Calculated properties

With HSE06 on r²SCAN+rVV10 geometries, we obtain for a 5-layer stack of WS2 in AbA BcB AbA BcB CaC stacking (atomic planes listed from the bottom, A/B/C for anions and a/b/c for cations) (remark: not checked against measurements) an electrostatic potential offset of layer 2 relative to layer 1 (averaged over each layer's atoms, layers labelled from the bottom) of -41.2 mV, an electrostatic potential offset of layer 3 relative to layer 2 (averaged over each layer's atoms, layers labelled from the bottom) of 48.9 mV, an electrostatic potential offset of layer 4 relative to layer 3 (averaged over each layer's atoms, layers labelled from the bottom) of -49.4 mV and an electrostatic potential offset of layer 5 relative to layer 4 (averaged over each layer's atoms, layers labelled from the bottom) of -54.7 mV.

With r²SCAN+rVV10, we obtain for a 5-layer stack of WSe2 in AbA CaC AbA BcB CaC stacking (atomic planes listed from the bottom, A/B/C for anions and a/b/c for cations) (remark: not checked against measurements) an electrostatic potential offset of layer 2 relative to layer 1 (averaged over each layer's atoms, layers labelled from the bottom) of 53.9 mV, an interlayer electron transfer from layer 1 up to layer 2 of -1.53 ×10¹² cm⁻², an electrostatic potential offset of layer 3 relative to layer 2 (averaged over each layer's atoms, layers labelled from the bottom) of -47.9 mV, an interlayer electron transfer from layer 2 up to layer 3 of 1.47 ×10¹² cm⁻², an electrostatic potential offset of layer 4 relative to layer 3 (averaged over each layer's atoms, layers labelled from the bottom) of -49.3 mV and an interlayer electron transfer from layer 3 up to layer 4 of 1.45 ×10¹² cm⁻².

Calculations on a 5-layer stack of BN in Ab Bc Ca Ac Ca stacking (atomic planes listed from the bottom, A/B/C for anions and a/b/c for cations) with HSE06 on r²SCAN+rVV10 geometries (remark: not checked against measurements) yield an electrostatic potential offset of layer 2 relative to layer 1 (averaged over each layer's atoms, layers labelled from the bottom) of 133.4 mV, an electrostatic potential offset of layer 3 relative to layer 2 (averaged over each layer's atoms, layers labelled from the bottom) of 117.6 mV, an electrostatic potential offset of layer 4 relative to layer 3 (averaged over each layer's atoms, layers labelled from the bottom) of 1.6 mV and an electrostatic potential offset of layer 5 relative to layer 4 (averaged over each layer's atoms, layers labelled from the bottom) of -21.3 mV.

Calculations on an AbA CaC BcB CbC stacked MoS2 multilayer (layer number N = 4) (atomic planes listed from the bottom, A/B/C for anions and a/b/c for cations) with DFT-LDA (remark: not checked against measurements) yield an electrostatic potential offset of layer 2 relative to layer 1 (averaged over each layer's atoms, layers labelled from the bottom) of 96.2 mV, an electrostatic potential offset of layer 3 relative to layer 2 (averaged over each layer's atoms, layers labelled from the bottom) of 80.8 mV and an electrostatic potential offset of layer 4 relative to layer 3 (averaged over each layer's atoms, layers labelled from the bottom) of -13.7 mV.